Computed values

Ga<sub>2</sub>Cd<sub>2</sub>Sr in I4/mmm, crystal structure from r2SCAN by r2SCAN + Boltzmann transport with a constant mean free path (remark: not checked against measurements) => transverse orbital magnetoresistance Δρ/ρ at Bλ = 100 T nm (averaged over three axes) 0.88 %, transverse orbital magnetoresistance Δρ/ρ at Bλ = 1000 T nm (averaged over three axes) 29 %, ordinary (orbital) longitudinal magnetoresistance averaged over three axes at a field–mean-free-path product of 100 T nm 0.30 %, ordinary (orbital) longitudinal magnetoresistance averaged over three axes at a field–mean-free-path product of 1000 T nm 8.8 %
Ga<sub>7</sub>Pd<sub>3</sub> in Im-3m, crystal structure from r2SCAN by PBEsol + Boltzmann transport with a constant mean free path (remark: not checked against measurements) => transverse orbital magnetoresistance Δρ/ρ at Bλ = 100 T nm (averaged over three axes) 3.4 %, transverse orbital magnetoresistance Δρ/ρ at Bλ = 1000 T nm (averaged over three axes) 63 %, ordinary (orbital) longitudinal magnetoresistance averaged over three axes at a field–mean-free-path product of 100 T nm 2.4 %, ordinary (orbital) longitudinal magnetoresistance averaged over three axes at a field–mean-free-path product of 1000 T nm 37 %
AlPd<sub>2</sub>Y in P6<sub>3</sub>/mmc, crystal structure from r2SCAN by r2SCAN + Boltzmann transport with a constant mean free path (remark: not checked against measurements) => transverse orbital magnetoresistance Δρ/ρ at Bλ = 100 T nm (averaged over three axes) 2.3 %, transverse orbital magnetoresistance Δρ/ρ at Bλ = 1000 T nm (averaged over three axes) 44 %, ordinary (orbital) longitudinal magnetoresistance averaged over three axes at a field–mean-free-path product of 100 T nm 1.2 %, ordinary (orbital) longitudinal magnetoresistance averaged over three axes at a field–mean-free-path product of 1000 T nm 17 %
Mo<sub>3</sub>S<sub>3</sub>Br in R-3, crystal structure from r2SCAN by r2SCAN + Boltzmann transport with a constant mean free path (remark: not checked against measurements) => transverse orbital magnetoresistance Δρ/ρ at Bλ = 100 T nm (averaged over three axes) 1.4 %, transverse orbital magnetoresistance Δρ/ρ at Bλ = 1000 T nm (averaged over three axes) 36 %, ordinary (orbital) longitudinal magnetoresistance averaged over three axes at a field–mean-free-path product of 100 T nm 1.2 %, ordinary (orbital) longitudinal magnetoresistance averaged over three axes at a field–mean-free-path product of 1000 T nm 25 %
NiMg<sub>2</sub>La in Cmcm, geometry optimized at the r²SCAN level, axis convention a < c < b by HSE06 + Boltzmann transport with a constant mean free path (remark: not checked against measurements) => transverse orbital magnetoresistance Δρ/ρ at Bλ = 100 T nm (averaged over three axes) 3.6 %, transverse orbital magnetoresistance Δρ/ρ at Bλ = 1000 T nm (averaged over three axes) 86 %, ordinary (orbital) longitudinal magnetoresistance averaged over three axes at a field–mean-free-path product of 100 T nm 1.9 %, ordinary (orbital) longitudinal magnetoresistance averaged over three axes at a field–mean-free-path product of 1000 T nm 33 %
AgMgY in P-62m, crystal structure from r2SCAN by r2SCAN + SOC + Boltzmann transport with a constant mean free path (remark: not checked against measurements) => transverse orbital magnetoresistance Δρ/ρ at Bλ = 100 T nm (averaged over three axes) 1.8 %, transverse orbital magnetoresistance Δρ/ρ at Bλ = 1000 T nm (averaged over three axes) 43 %, ordinary (orbital) longitudinal magnetoresistance averaged over three axes at a field–mean-free-path product of 100 T nm 0.99 %, ordinary (orbital) longitudinal magnetoresistance averaged over three axes at a field–mean-free-path product of 1000 T nm 18 %
Rh<sub>2</sub>BaP<sub>2</sub> in I4/mmm, crystal structure from r2SCAN by PBEsol + Boltzmann transport with a constant mean free path (remark: not checked against measurements) => transverse orbital magnetoresistance Δρ/ρ at Bλ = 100 T nm (averaged over three axes) 0.92 %, transverse orbital magnetoresistance Δρ/ρ at Bλ = 1000 T nm (averaged over three axes) 31 %, ordinary (orbital) longitudinal magnetoresistance averaged over three axes at a field–mean-free-path product of 100 T nm 0.39 %, ordinary (orbital) longitudinal magnetoresistance averaged over three axes at a field–mean-free-path product of 1000 T nm 13 %
SnNi<sub>3</sub> in Pmmn, geometry optimized at the r²SCAN level, axis convention a < c < b by LAK + Boltzmann transport with a constant mean free path (remark: not checked against measurements) => transverse orbital magnetoresistance Δρ/ρ at Bλ = 100 T nm (averaged over three axes) 1.2 %, transverse orbital magnetoresistance Δρ/ρ at Bλ = 1000 T nm (averaged over three axes) 29 %, ordinary (orbital) longitudinal magnetoresistance averaged over three axes at a field–mean-free-path product of 100 T nm 0.86 %, ordinary (orbital) longitudinal magnetoresistance averaged over three axes at a field–mean-free-path product of 1000 T nm 18 %
alpha-WC, crystal structure from r2SCAN by PBEsol + Boltzmann transport with a constant mean free path (remark: not checked against measurements) => transverse orbital magnetoresistance Δρ/ρ at Bλ = 100 T nm (averaged over three axes) 0.51 %, transverse orbital magnetoresistance Δρ/ρ at Bλ = 1000 T nm (averaged over three axes) 36 %, ordinary (orbital) longitudinal magnetoresistance averaged over three axes at a field–mean-free-path product of 100 T nm 0.026 %, ordinary (orbital) longitudinal magnetoresistance averaged over three axes at a field–mean-free-path product of 1000 T nm 0.88 %
Pt<sub>2</sub>Ca in P6<sub>3</sub>/mmc, crystal structure from r2SCAN by PBEsol + Boltzmann transport with a constant mean free path (remark: not checked against measurements) => transverse orbital magnetoresistance Δρ/ρ at Bλ = 100 T nm (averaged over three axes) 2.8 %, transverse orbital magnetoresistance Δρ/ρ at Bλ = 1000 T nm (averaged over three axes) 78 %, ordinary (orbital) longitudinal magnetoresistance averaged over three axes at a field–mean-free-path product of 100 T nm 1.3 %, ordinary (orbital) longitudinal magnetoresistance averaged over three axes at a field–mean-free-path product of 1000 T nm 19 %
La4Sb3 in I-43d, r2SCAN structure by HSE06 + Boltzmann transport with a constant mean free path (remark: not checked against measurements; without dispersion, so weakly bound layers or chains may lie too far apart) => transverse orbital magnetoresistance Δρ/ρ at Bλ = 100 T nm (averaged over three axes) 2.3 %, transverse orbital magnetoresistance Δρ/ρ at Bλ = 1000 T nm (averaged over three axes) 57 %, ordinary (orbital) longitudinal magnetoresistance averaged over three axes at a field–mean-free-path product of 100 T nm 1.4 %, ordinary (orbital) longitudinal magnetoresistance averaged over three axes at a field–mean-free-path product of 1000 T nm 13 %
Cr3Si-type PtNb<sub>3</sub>, crystal structure from r2SCAN by HSE06 + Boltzmann transport with a constant mean free path (remark: not checked against measurements; the lattice has imaginary phonons at 295 K in one or more functionals) => transverse orbital magnetoresistance Δρ/ρ at Bλ = 100 T nm (averaged over three axes) 2.8 %, transverse orbital magnetoresistance Δρ/ρ at Bλ = 1000 T nm (averaged over three axes) 84 %, ordinary (orbital) longitudinal magnetoresistance averaged over three axes at a field–mean-free-path product of 100 T nm 1.2 %, ordinary (orbital) longitudinal magnetoresistance averaged over three axes at a field–mean-free-path product of 1000 T nm 22 %